Computed values

- Li2CaTa2O7 (I4/mmm), on the lattice of Li2SrTa2O7: PBEsol mean nearest-neighbour (NN) spacing 2.031 Å, average of the 12 shortest interatomic distances from the Ca site 2.722 Å
- Ga2B2N3As (Pmm2), on the lattice of Al2B2N3As: PBE mean nearest-neighbour (NN) spacing 1.769 Å, mean first-shell distance at the Ga site 1.911 Å
- MgGeO3 (R32), +2.4% biaxial strain in the (0001) plane, other dimensions held: PBEsol mean nearest-neighbour (NN) spacing 1.960 Å, distance from magnesium to the closest atom in its first coordination shell 2.017 Å, largest Mg–ligand distance in the first coordination shell 2.234 Å
- YNbO4 (Cmmm), on the lattice of TiNbO4: PBE mean nearest-neighbour (NN) spacing 1.939 Å, average of the 6 shortest interatomic distances from the Y site 2.109 Å
- Na2Zn2O3 (P21/c), -3.6% biaxial strain in the (100) plane, other dimensions held: r²SCAN mean nearest-neighbour (NN) spacing 2.000 Å, distance from zinc to the closest atom in its first coordination shell 1.913 Å, largest Zn–ligand distance in the first coordination shell 2.007 Å
- TaNbO5 (P21/m), +3% biaxial strain in the (001) plane, other dimensions held: PBE mean nearest-neighbour (NN) spacing 1.968 Å, distance from niobium to the closest atom in its first coordination shell 1.891 Å, largest Nb–ligand distance in the first coordination shell 2.311 Å
- Sn2GeTe3 (P-3m1), +1.8% shear strain between [1-100] and [11-20]: PBE mean nearest-neighbour (NN) spacing 3.098 Å, distance from germanium to the closest atom in its first coordination shell 3.027 Å, largest Ge–ligand distance in the first coordination shell 3.062 Å
- MnS (Cmc21), +3% shear strain between [100] and [010]: PBEsol mean nearest-neighbour (NN) spacing 2.316 Å, distance from sulfur to the closest atom in its first coordination shell 2.316 Å, largest S–ligand distance in the first coordination shell 2.335 Å
- Cs2In2Br3F3 (R3m), +3.6% biaxial strain in the (0001) plane, other dimensions held: LDA mean nearest-neighbour (NN) spacing 2.555 Å, distance from indium to the closest atom in its first coordination shell 2.072 Å, largest In–ligand distance in the first coordination shell 2.721 Å
- HgCdSeTe (R3m), on the lattice of HgZnSeTe: PBEsol mean nearest-neighbour (NN) spacing 2.607 Å, average of the 4 shortest interatomic distances from the Cd site 2.619 Å
- Ga2SeTe2, nanosheet: PBE mean nearest-neighbour (NN) spacing 2.750 Å, z_max − z_min of the atomic positions 6.536 Å, a 3.885 Å, average of the 6 shortest interatomic distances from the Ga site 2.776 Å
- Cd2InAlO5 (P63/mmc), on the lattice of Zn2InAlO5: r²SCAN mean nearest-neighbour (NN) spacing 1.934 Å, average of the 4 shortest interatomic distances from the Cd site 2.047 Å